First-principles data

1. SiGe (F-43m) with S on 1.56% of the Ge sites (3.7×10²⁰ cm⁻³), ordered alloy, periodic array of neutral dopants, at the undoped r2SCAN lattice, site symmetry -43m, no spin-orbit coupling: HSE06 on r2SCAN geometries (remark: not checked against measurements; another form is close in energy, and other methods may prefer it; its carriers are neither clearly free nor bound) computed mean energy of the impurity band in the gap (above the valence band edge) 0.83 eV, computed bottom of the impurity band in the gap (above the valence band edge) 0.48 eV, computed top of the impurity band in the gap (above the valence band edge) 0.94 eV, filling of the impurity band in the gap 97 %, share on S of the impurity band in the gap 13 %, share on S's neighbors of the impurity band in the gap 33 %